Computed values

baddeleyite-type hafnia, Vac(O)–Hᵢ pair, at the O site with 3 Hf neighbors (average distance 2.08 Å), spin moment 0 μB in the +1 charge state and 1 μB in the 0 charge state by DD-r2SCAN (remark: one charge is never the lowest (negative U); the host also self-traps holes; such values missed their lab check) → emission width at 0 K (hole capture at charge 0) 0.52 eV